Computed values

## argutite (GeO$_2$), substitutional Ru impurity at the Ge site (RuGe), charge +1, spin 3/2, about D2h symmetry, nucleus: Ru with 6 O at 1.91 to 1.94 Å, part of the defect and with the most spin
DD-PBE0 on HSE06 geometries results
remark: transition-metal guests' couplings missed their lab check; the orbital term is left out, and may be large
isotropic HFCC of ¹⁰¹Ru: 67.0 MHz
b(¹⁰¹Ru) [A∥ = a + 2b]: -1.89 MHz